Calculated properties

* MgCrN2 in P63/mmc: DFT-r2SCAN theoretical density 5.00 g/cm^3, formation energy with respect to competing phases 54 meV atom⁻¹, cohesion energy 4.51 eV/atom
* Mg2RuSi2(001) slab in C2/m: DFT-r2SCAN surface energy per unit area 1.20 J/m^2
* RhPtGe4 in P4/mmm: DFT-r2SCAN enthalpy of formation -0.30 eV/atom
* Ge5TeS9 in P-4, neutral vacant Ge site (Va_Ge): DFT-r2SCAN total magnetic moment difference (cell with one vacancy minus perfect cell) 0.00 μB